Formula	Case	Method	Wavenumber of the lowest-lying optical phonon at the Brillouin zone centre (negative if imaginary) [1/cm]
cubic perovskite caesium cadmium fluoride	-2% equibiaxial strain in (001)	SevenNet-0 (machine-learned potential)	73.78